When Ca2RhGa2 in C2/m is calculated with r²SCAN, the absorption of a small sphere in water (400 to 700 nm) is 25 μm²/μm³ and the absorption of a small sphere in water (700 to 1350 nm) is 6.1 μm²/μm³.